First-principles data

| Compound | Case | Method | Remark | Isotropic ¹⁷⁷Hf hyperfine coupling a [MHz] | Axial ¹⁷⁷Hf hyperfine coupling b (A∥ = a + 2b) [MHz] |
|---|---|---|---|---|---|
| monoclinic HfO2 | Mg(Hf)-Cu(i), charge 0, spin 1/2, about C1 symmetry, nucleus: Hf with 7 O at 2.00 to 2.28 Å, 3.77 Å from the atom with the most spin | PBEsol on HSE06 geometries | hardly checked against measurements for such a metal; the isotropic part lacks core polarization | 4.21 | 1.03 |